{"compound": "Co on a Ni site at the Σ5 (310)[001] symmetric tilt grain boundary of CaF2-type NiSi2", "system": "substituting for Ni 2.7 Å from the boundary plane, one solute atom per 0.92 nm²", "method": "DFT-r2SCAN", "remark": "not checked against measurements", "ΔE_seg from a substitutional site in bulk NiSi2 (negative = attractive) [eV]": 0.22}